With r2SCAN+rVV10, we obtain for Hf2S(0001) (P63/mmc) on CuPN2(100) (I-42d) (remark: this method failed a lab check: work of separation) a work of separation of 4.49 J/m². Calculations on Hf3Rh5 on diamond(110) with r2SCAN with HSE06 band edges (remark: this method failed its lab check) yield an electron barrier of 4.30 eV and a hole barrier of 0.99 eV. Calculations on Zn3Ni on amorphous ZrO2 with DFT (r2SCAN) (remark: a learned potential made the glass) yield a work function of the parted electrode of 4.069 eV and a unrelaxed work of separation of 1.006 J/m². With r2SCAN+rVV10 with HSE06 band edges, we obtain for GdInO3(10-10) (P63cm) deposited on KAs(001) (P212121) (remark: 4f levels left out) a valence offset (film less substrate) of -2.42 eV and a conduction offset (film less substrate) of -0.23 eV. With DFT (r2SCAN), we obtain for a film of La3Os on a-ZrO2 (remark: a learned potential made the glass) a work function of the parted electrode of 2.687 eV. With r2SCAN with HSE06 band edges, we obtain for Rh2Sn on GaAs(001) (remark: this method failed its lab check) an electron barrier of 0.74 eV and a hole barrier of 0.49 eV. Calculations on Ca2AsI(10-14) (R-3m) deposited on BaAgSb(11-20) (P63/mmc) with r2SCAN+rVV10 with HSE06 band edges yield a valence offset (film less substrate) of -1.15 eV and a conduction offset (film less substrate) of 0.59 eV. With r2SCAN+rVV10, we obtain for 1L-MoSSe/1L-SnS2 a binding energy of 14.86 meV/Å², a spacing of 3.492 Å and an interface dipole of -0.023 eV. Calculations on monolayer Bi2Te3 on TiN(100) with r2SCAN+rVV10 yield a unrelaxed work of separation of 0.640 J/m², a spacing of 3.078 Å, a work function of the contact of 2.877 eV and a change of vacuum level on adding the sheet of 1.197 eV. With r2SCAN+rVV10, we obtain for TiSi2(001) (Fddd) on FeBO3(0001) (R-3c) (remark: this method failed a lab check: work of separation) a work of separation of 1.79 J/m². With r2SCAN with HSE06 band edges, we obtain for Zr2Si on a F-terminated diamond(110) substrate (remark: this method failed its lab check) an electron barrier of 0.85 eV and a hole barrier of 4.45 eV. Calculations on Yb3Si5 on a Ge(110) substrate with r2SCAN with HSE06 band edges yield an electron barrier of 0.63 eV and a hole barrier of 0.03 eV. Calculations on Pm-3n Mo3Si(111) on P63/mmc Sc2O2S(0001) with r2SCAN+rVV10 (remark: this method failed a lab check: work of separation) yield a work of separation of 2.03 J/m². With r2SCAN+rVV10, we obtain for YP(100) (Fm-3m) on HfSiO4(110) (I41/amd) (remark: this method failed a lab check: work of separation) a work of separation of 0.61 J/m². Calculations on V on an AlGaN2(000-1) substrate with DFT (r2SCAN) yield an interface energy of -0.42 J/m². With DFT (r2SCAN), we obtain for PtSi on a Si(100) substrate, with interfacial Ga an interface energy of 0.77 J/m².